crystal	space group	system	theory	remark	Br–Si stretching force constant for the 3 nearest Si neighbors [eV/Å²]	bond-stretching force constant k between Br and its 4th closest Si atom [eV/Å²]
diamond cubic Si	Fd-3m	Br on Si's site, charge +2, 1 unpaired electron	hybrid DFT (HSE06)	from a small supercell, whose images affect the defect strongly; rough, as an atom is too loosely held to be harmonic	-0.5	-0.1